DFT results

TiBr2 (space group Fm-3m) | HSE06+D3(BJ) | largest atomic spin magnetic moment 1.683 μ_B
AuLi2Ge (space group F-43m) | r²SCAN | density of states within about 0.2 eV of the Fermi energy 0.251 states/eV per atom | mean Fermi velocity ⟨v_F⟩ 9.978 10⁵ m/s
α-GeTe (space group R3m), +3% biaxial strain in the (11-20) plane, other dimensions held | CHGNet 0.3.0 (machine-learned potential) | energy relative to the unstrained structure 10.77 meV atom⁻¹ | average in-plane stress (tensile positive) 1.932 GPa
In3Lu (space group Pm-3m) | PW91 (remark: doubtful) | mean Fermi velocity ⟨v_F⟩ 7.699 10⁵ m/s
Sr2PI (space group R-3m) | PBEsol | C33 47.59 GPa | C44 19.33 GPa | Hill-averaged Poisson ratio 0.245 | aggregate compressional wave velocity V_P 3.735 km s⁻¹ | transverse acoustic velocity v_T in polycrystalline form 2.171 km s⁻¹ | θ_D from the mean sound velocity 222.7 K
CrB-type NbB, shear strain of +1.12% between the [010] and [001] directions | PET-OMat-S (machine-learned potential) | energy relative to the unstrained structure 0.751 meV atom⁻¹ | shear component of the stress tensor 1.878 GPa
SnKP (space group P6_3mc), in the KSnAs lattice | HSE06 | calculated E_g 0.94 eV
Ru2Ge3 (space group I4/mmm) | r²SCAN | density of states within about 0.2 eV of the Fermi energy 0.376 states/eV per atom | spin polarization P close to the Fermi level 28.95 % | modulus of rigidity (Hill average) 70.52 GPa | Hill-averaged Young's modulus 185.9 GPa | C11 268.4 GPa | C12 147.2 GPa
beta-Sn, +2.4% biaxial (001) strain at constant perpendicular cell length | r²SCAN | resistivity–mean free path product in the basal plane 8.350 10⁻¹⁶ Ω m² | ρ × λ parallel to the c axis 10.24 10⁻¹⁶ Ω m² | average in-plane stress (tensile positive) 2.529 GPa
hcp Mg (space group P63/mmc) | r²SCAN (remark: doubtful) | mean Fermi velocity ⟨v_F⟩ 9.239 10⁵ m/s
Ta2B (space group P-3m1) | PET-OMat-S (machine-learned potential) | B_0 207 GPa
rhombohedral Sb (space group R-3m) | r²SCAN (remark: doubtful) | density of states within about 0.2 eV of the Fermi energy 0.080 states/eV per atom